{"formula": "ordered In0.5Ga0.5Se", "sg": "#84", "xc": "r²SCAN", "R at 589 nm [%]": 26.37, "n at 589 nm": 3.016, "imaginary part of the refractive index at 589 nm": 0.505, "n at 193 nm": 1.665, "imaginary part of the refractive index at 193 nm": 1.620}
{"formula": "Sn3S", "sg": "Pmm2", "case": "+1% biaxial strain in the (001) plane", "xc": "vdW-DF-cx", "E_strain [meV/atom]": 1.908, "mean in-plane stress σ_∥ (positive = tensile) [GPa]": 0.909}
{"formula": "K3NaAg2SbBi", "sg": "#1", "xc": "PET-OMat-S (machine-learned potential)", "ΔE_f [eV/atom]": -0.35}
{"formula": "PbMoSe3Te", "sg": "#6", "xc": "SevenNet-0 (machine-learned potential)", "remark": "doubtful: it includes the strain energy of another functional's geometry", "ΔE_f [eV/atom]": -0.32}
{"formula": "In4NSb3", "sg": "#23", "case": "at 8 gigapascals", "xc": "PET-OMat-S (machine-learned potential)", "cell volume per atom [Å^3/atom]": 22.2}
{"formula": "Ti4Nb4Ta4CoCu3", "sg": "#215", "xc": "r²SCAN", "near-Fermi-level density of states (DOS, window half-width ≈ 0.4 eV) [states/eV per atom]": 0.911, "spin polarization around the Fermi energy [%]": 1.55, "largest on-site spin moment [μB]": 1.539}
{"formula": "Co6HfTiNbSi6", "sg": "Fmm2", "xc": "TM", "remark": "doubtful: it includes the strain energy of another functional's geometry", "ΔE_f [eV/atom]": -0.74}
{"formula": "La6Al2O", "sg": "#225", "xc": "MACE-MPA-0 (machine-learned potential)", "aggregate compressional wave velocity V_P [km/s]": 3.542, "transverse acoustic velocity v_T in polycrystalline form [km/s]": 1.835, "elastic-constant Debye temperature T_D [K]": 200.7}